Task: estimate the r²SCAN result for P substituting for Te (site 1 of 2) in Sc4SiTe3 in I4/mmm (1 in 15).
Answer: a-axis lattice constant 5.747 angstrom, lattice parameter c 11.64 angstrom, ⟨d⟩ from the doped site to its 6 NNs 2.765 angstrom and volume change per atom -1.508 %

Q: What does HSE give for a neutral tin interstitial in Pb4 S3 Sn2 Te3 in P3m1 (periodic cell with 48 atoms)?
A: The theoretical energy of the lowest unoccupied state relative to the highest occupied state is 0.000 eV.

Task: estimate the HSE result for YB₆ (yttrium hexaboride) in Pm3̄m.
Answer: N(E) within ~0.2 eV of EF 0.107 states/eV per atom

Q: What does r²SCAN give for a neutral aluminum-on-yttrium antisite in Al1 N4 Sc2 Y1 in R3̄m (relative to the pure elements, supercell of 32 atoms)?
A: The energy of formation is 1.90 eV.

Q: What does WC give for a (110) slab of VO₂ (vanadium(IV) oxide) in Cmcm (t_film = 9.3 Å)?
A: The work function Φ is 4.17 eV.
Experimentally, VO2 (P21/c) has a work function of 4.81 eV.

Q: What does HSE give for Sb substituting for S (site 1 of 2) in a sheet of ZrS2Br2 (8.33% Sb) (remark: doubtful)?
A: The valence band maximum below the vacuum level is 6.03 eV.

Q: What does PET-OMAD-S (machine-learned potential) give for lead replacing indium in CuAu-type copper indium disulfide (1-in-8 replacement)?
A: The substitutional energy is 1.14 eV.

Q: What does GGA-PBEsol give for a (001) slab of S2 Te2 Y3 in C2/m (t_film = 14.4 Å)?
A: The N(E) within ~0.2 eV of EF is 0.263 states/eV per atom.

Task: estimate the HISS result for a (010) slab of Be1 S2 Zn1 in Cm (t_film = 7.2 Å).
Answer: theoretical Eg (direct) 5.021 eV

Q: What does MS-B86bl give for the (010) surface of Y3BiTe2 in C2/m (13.0 Å film)?
A: The work function Φ is 2.72 eV.

Q: What does r2SCAN+SOC give for aluminum replacing tin in Si7 Sn1 in P2₁/m (doped with 12.5% aluminum)?
A: The N(E) within ~0.4 eV of EF is 0.117 states/eV per atom.

Task: estimate the HSE result for Bi1 Ge1 La4 Te2 in P2/m.
Answer: N(E) within ~0.4 eV of EF 0.279 states/eV per atom